First-principles data

Compound; Symmetry; Case; Method; Remark; Result
monoclinic ordered Ga0.25Al0.75Sb; #9; Ti substitutional on Al (TiAl) (site 1 of 3), on 1 of 12 sublattice sites; DFT-PBEsol; -; "total spin magnetic moment of the cell 1 μB; maximum local spin moment 0.826 μB"
monoclinic BaPd2S4; #11; Bi substitutional on S (BiS) (next to 1 S), on 1 of 16 sublattice sites; GAM; -; "total spin magnetic moment of the cell 1 μB; maximum local spin moment 0.322 μB"
monoclinic ordered In0.25Al0.75P0.75As0.25; #5; neutral Al vacancy (VAl) (next to 1 As and 3 P), 48-atom host supercell; vdW-DF-cx; -; "total spin magnetic moment of the cell 0.995 μB; maximum local spin moment 0.244 μB"
orthorhombic CaGe2O5; -; Au substitutional on Ca (AuCa), on 1 of 4 sublattice sites; r²SCAN+D3(BJ); -; "total spin magnetic moment of the cell 1 μB; maximum local spin moment 0.545 μB"
tetragonal K5CoSeO2; #123; neutral Se vacancy (VSe), 36-atom host supercell; vdW-DF-C09; -; "total spin magnetic moment of the cell 8 μB; maximum local spin moment 1.664 μB"
filled skutterudite ThFe4P12; -; neutral P vacancy (VP), 34-atom host supercell; DFT-r2SCAN; -; "total spin magnetic moment of the cell 1 μB; maximum local spin moment 0.302 μB"
M'-YTaO4; -; Fe substitutional on Ta (FeTa), on 1 of 4 sublattice sites; DFT-r2SCAN; -; "total spin magnetic moment of the cell 3 μB; maximum local spin moment 2.287 μB"
Li3RuO4; P2/c; neutral O vacancy (next to 4 Li and 2 Ru), 32-atom cell; DFT-r2SCAN; -; "total spin magnetic moment of the cell 0.000 μB; maximum local spin moment 1.675 μB"
pyrite-type SiN2; -; Ru substitutional on Si (RuSi), with 12.5% ruthenium; LAK; -; "total spin magnetic moment of the cell 2 μB; maximum local spin moment 1.439 μB"
SrMn2Sb2; P-3m1; S substituting for Sb, 1 in 12; DFT (LDA); doubtful; "total spin magnetic moment of the cell 0.104 μB; maximum local spin moment 4.160 μB"
orthorhombic MgSc2SnN4; #25; neutral N vacancy (VN) (next to 2 Mg, 2 Sc and 1 Sn), 32-atom host supercell; DFT-HSE06; doubtful; "total spin magnetic moment of the cell 0.500 μB; maximum local spin moment 0.027 μB"
BiNbO4; P-1; Hf substituting for Nb (site 2 of 2), 1 in 4; optPBE-vdW; doubtful: the moment doesn't fit the electron count, so bands are partly filled on this k-mesh; "total spin magnetic moment of the cell 0.833 μB; maximum local spin moment 0.126 μB"
trigonal W2MoS5Te; #156; neutral Mo vacancy (VMo), 36-atom host supercell; SCAN+rVV10; doubtful: the moment doesn't fit the electron count, so bands are partly filled on this k-mesh; "total spin magnetic moment of the cell 2.75 μB; maximum local spin moment 0.236 μB"
monoclinic ordered W0.75Mo0.25S0.5Se1.5; #8; Nb substitutional on W (NbW) (next to 6 Se), on 1 of 6 sublattice sites; r²SCAN+rVV10; doubtful; "total spin magnetic moment of the cell 0.167 μB; maximum local spin moment 0.059 μB"
tetragonal ScGe2TaO8; #119; neutral Ge vacancy (VGe) (site 1 of 2), 24-atom host supercell; DFT-r2SCAN; -; total spin magnetic moment of the cell 4 μB
triclinic Hg2Zn4S3Se3; #1; neutral Zn vacancy (VZn) (site 1 of 4), 24-atom host supercell; DFT-PBEsol; doubtful; "total spin magnetic moment of the cell 0.404 μB; maximum local spin moment 0.058 μB"
orthorhombic ordered CsLi2As0.5Sb0.5; #25; Zn substitutional on Li (ZnLi) (next to 1 As, 3 Li and 2 Sb), on 1 of 16 sublattice sites; DFT-PBEsol; doubtful; "total spin magnetic moment of the cell 0.249 μB; maximum local spin moment 0.019 μB"
Th3P4-type U3Sb4; -; Ge substitutional on Sb (GeSb), with 12.5% germanium; DFT-PBEsol; -; "total spin magnetic moment of the cell 11.02 μB; maximum local spin moment 1.731 μB"
Zn2In2S5; -; neutral Zn vacancy (VZn) (site 2 of 2) in a sheet, 36-atom host supercell; DFT-r2SCAN; doubtful: the moment doesn't fit the electron count, so bands are partly filled on this k-mesh; "total spin magnetic moment of the cell 1.556 μB; maximum local spin moment 0.453 μB"
BiInMn2O6; R3; As substituting for Bi, 1 in 4; r²SCAN+rVV10; -; "total spin magnetic moment of the cell 32 μB; maximum local spin moment 3.956 μB"
orthorhombic SrSnO3; #63; Bi substitutional on Sn (BiSn), on 1 of 6 sublattice sites; SOGGA; doubtful: the moment doesn't fit the electron count, so bands are partly filled on this k-mesh; "total spin magnetic moment of the cell 0.777 μB; maximum local spin moment 0.137 μB"
cubic Mg2HfO4; #227; neutral Mg vacancy (VMg), 28-atom host supercell; LAK; -; "total spin magnetic moment of the cell 2 μB; maximum local spin moment 0.371 μB"
lithium niobite (LiNbO2); -; Fe substitutional on Nb (FeNb), on 1 of 8 sublattice sites; MGGAC; -; "total spin magnetic moment of the cell 3.003 μB; maximum local spin moment 3.379 μB"
monoclinic ZrS3; #11; Ca substitutional on Zr (CaZr), on 1 of 8 sublattice sites; r²SCAN+D3(BJ); -; "total spin magnetic moment of the cell 2 μB; maximum local spin moment 0.224 μB"